an independent-particle absorption spectrum (r2SCAN+rVV10, shifted to HSE06's gap) gives Sc2MoO6 [P-31m] a birefringence at 589 nm of 0.157, a refractive index at 589 nm of 2.66 and a calculated height of the onset of absorption above the band gap of 0.05 eV. an independent-particle absorption spectrum (r2SCAN+rVV10, shifted to HSE06's gap) gives Si6ICl2 [C2/m] a birefringence at 589 nm of 0.209, a refractive index at 589 nm of 2.92 and a calculated height of the onset of absorption above the band gap of 0.79 eV. DFT-r2SCAN predicts that Cs2OsWO8 [I-42m] (gap: own, wavelength: 589, thickness: 500) has a birefringence at 589 nm of 0.184. an independent-particle absorption spectrum (r2SCAN+rVV10, shifted to HSE06's gap) gives InSn8 [Imma] a birefringence at 589 nm of 0.233, a refractive index at 589 nm of 4.05 and a calculated height of the onset of absorption above the band gap of 0.23 eV. an independent-particle absorption spectrum (r2SCAN, shifted to HSE06's gap) gives SrSbO3 [P21/c] a birefringence at 589 nm of 0.026, a refractive index at 589 nm of 2.45 and a calculated height of the onset of absorption above the band gap of 0.86 eV. an independent-particle absorption spectrum (r2SCAN+rVV10, shifted to HSE06's gap) gives TcOF5 [Pna21] a birefringence at 589 nm of 0.098, a refractive index at 589 nm of 2.05 and a calculated height of the onset of absorption above the band gap of 0.03 eV. an independent-particle absorption spectrum (r2SCAN+rVV10, shifted to HSE06's gap) gives KAuS [Cmcm] a birefringence at 589 nm of 0.473, a refractive index at 589 nm of 2.33 and a calculated height of the onset of absorption above the band gap of 0.48 eV. an independent-particle absorption spectrum (r2SCAN+rVV10, shifted to HSE06's gap) gives ScCl3 [R-3] a birefringence at 589 nm of 0.042, a refractive index at 589 nm of 1.88 and a calculated height of the onset of absorption above the band gap of 0.20 eV. an independent-particle absorption spectrum (r2SCAN+rVV10, shifted to HSE06's gap) gives K2NiP2 [Cmcm] a birefringence at 589 nm of 1.407, a refractive index at 589 nm of 3.42 and a calculated height of the onset of absorption above the band gap of 0.28 eV. an independent-particle absorption spectrum (r2SCAN+rVV10, shifted to HSE06's gap) gives GaAl2AsS3 [Cm] a birefringence at 589 nm of 0.064, a refractive index at 589 nm of 2.54 and a calculated height of the onset of absorption above the band gap of 0.68 eV. an independent-particle absorption spectrum (r2SCAN+rVV10, shifted to HSE06's gap) gives K3PdC2F [P4/mmm] a birefringence at 589 nm of 2.298 and a calculated height of the onset of absorption above the band gap of 0.25 eV. an independent-particle absorption spectrum (r2SCAN+rVV10, shifted to HSE06's gap) predicts that KZnSb [P63/mmc] has a birefringence at 589 nm of 1.056, a refractive index at 589 nm of 3.32 and a calculated height of the onset of absorption above the band gap of 0.02 eV. r2SCAN+D4 gives SbSeI [P3m1] (gap: own, wavelength: 589, thickness: 500) a birefringence at 589 nm of 0.549. an independent-particle absorption spectrum (r2SCAN+rVV10, shifted to HSE06's gap) gives InI [Cmcm] a birefringence at 589 nm of 0.791, a refractive index at 589 nm of 3.76 and a calculated height of the onset of absorption above the band gap of 0.25 eV. an independent-particle absorption spectrum (r2SCAN+rVV10, shifted to HSE06's gap) predicts that Cs2PdBr4 [P4/mmm] has a birefringence at 589 nm of 0.252, a refractive index at 589 nm of 1.82 and a calculated height of the onset of absorption above the band gap of 0.75 eV. Experiment gives SnS (orthorhombic) a refractive index of 3.6 (single crystal, infrared, extrapolated to zero wavelength, excluding lattice and free-carrier parts, infrared reflection). an independent-particle absorption spectrum (r2SCAN+rVV10, shifted to HSE06's gap) gives SnS [Cmc21] a birefringence at 589 nm of 0.486, a refractive index at 589 nm of 4.60 and a calculated height of the onset of absorption above the band gap of 0.01 eV. an independent-particle absorption spectrum (r2SCAN+rVV10, shifted to HSE06's gap) gives NaGeNSe [Pca21] a birefringence at 589 nm of 0.296, a refractive index at 589 nm of 2.28 and a calculated height of the onset of absorption above the band gap of 0.36 eV. an independent-particle absorption spectrum (r2SCAN+rVV10, shifted to HSE06's gap) predicts that Mg3W4Se8Br6 [P312] has a birefringence at 589 nm of 1.019, a refractive index at 589 nm of 3.17 and a calculated height of the onset of absorption above the band gap of 0.00 eV. an independent-particle absorption spectrum (r2SCAN+rVV10, shifted to HSE06's gap) predicts that TeBr2Cl2 [I-42m] has a birefringence at 589 nm of 0.167, a refractive index at 589 nm of 2.35 and a calculated height of the onset of absorption above the band gap of 0.01 eV. an independent-particle absorption spectrum (r2SCAN, shifted to HSE06's gap) gives B4P4N4Se3 [Cm] a birefringence at 589 nm of 0.089, a refractive index at 589 nm of 2.15 and a calculated height of the onset of absorption above the band gap of 0.22 eV. an independent-particle absorption spectrum (r2SCAN, shifted to HSE06's gap) gives B2S3 [P1] a birefringence at 589 nm of 0.718, a refractive index at 589 nm of 2.24 and a calculated height of the onset of absorption above the band gap of 0.02 eV. an independent-particle absorption spectrum (r2SCAN, shifted to HSE06's gap) gives Zn2GeMo2O8 [P63cm] a birefringence at 589 nm of 0.481, a refractive index at 589 nm of 2.52 and a calculated height of the onset of absorption above the band gap of 0.06 eV. an independent-particle absorption spectrum (r2SCAN+rVV10, shifted to HSE06's gap) gives KCuS [Pnma] a birefringence at 589 nm of 0.489, a refractive index at 589 nm of 2.07 and a calculated height of the onset of absorption above the band gap of 0.03 eV. an independent-particle absorption spectrum (r2SCAN+rVV10, shifted to HSE06's gap) predicts that Sr2Sb2O2S3 [C2/c] has a birefringence at 589 nm of 1.163, a refractive index at 589 nm of 3.04 and a calculated height of the onset of absorption above the band gap of 0.12 eV. an independent-particle absorption spectrum (r2SCAN, shifted to HSE06's gap) predicts that CuWO2(AsO4) [Pnma] has a birefringence at 589 nm of 0.468, a refractive index at 589 nm of 2.25 and a calculated height of the onset of absorption above the band gap of 0.11 eV. an independent-particle absorption spectrum (r2SCAN, shifted to HSE06's gap) gives MgCd2MoO6 [R3] a birefringence at 589 nm of 0.044, a refractive index at 589 nm of 2.47 and a calculated height of the onset of absorption above the band gap of 0.24 eV. an independent-particle absorption spectrum (r2SCAN+rVV10, shifted to HSE06's gap) predicts that KSbBr4 [P2/c] has a birefringence at 589 nm of 0.136, a refractive index at 589 nm of 2.22 and a calculated height of the onset of absorption above the band gap of 0.17 eV. an independent-particle absorption spectrum (r2SCAN+rVV10, shifted to HSE06's gap) gives Ca2SnS4 [Pnma] a birefringence at 589 nm of 0.108, a refractive index at 589 nm of 2.23 and a calculated height of the onset of absorption above the band gap of 0.00 eV. an independent-particle absorption spectrum (r2SCAN+rVV10, shifted to HSE06's gap) predicts that LiCaTeI [P4/mmm] has a birefringence at 589 nm of 0.091, a refractive index at 589 nm of 2.33 and a calculated height of the onset of absorption above the band gap of 0.02 eV. an independent-particle absorption spectrum (r2SCAN, shifted to HSE06's gap) predicts that Sr7Ag2Al12O24 [R3m] has a birefringence at 589 nm of 0.080, a refractive index at 589 nm of 1.91 and a calculated height of the onset of absorption above the band gap of 0.16 eV. an independent-particle absorption spectrum (r2SCAN+rVV10, shifted to HSE06's gap) predicts that BaAg2GeSe4 [I222] has a birefringence at 589 nm of 0.255, a refractive index at 589 nm of 2.92 and a calculated height of the onset of absorption above the band gap of 1.32 eV. an independent-particle absorption spectrum (r2SCAN, shifted to HSE06's gap) gives TiNbSbO6 [Cc] a birefringence at 589 nm of 0.094, a refractive index at 589 nm of 2.44 and a calculated height of the onset of absorption above the band gap of 0.08 eV.